cubic GaN [F-43m], under [100] uniaxial tensile stress | r²SCAN (remark: past the first instability in r2SCAN) | Cauchy stress at 35% tensile strain 72.8 GPa | Cauchy stress at 37.5% tensile strain 74.7 GPa | Cauchy stress at 40% tensile strain 75.7 GPa | Cauchy stress at 42.5% tensile strain 76.0 GPa | Cauchy stress at 45% tensile strain 75.1 GPa | Cauchy stress at 47.5% tensile strain 73.6 GPa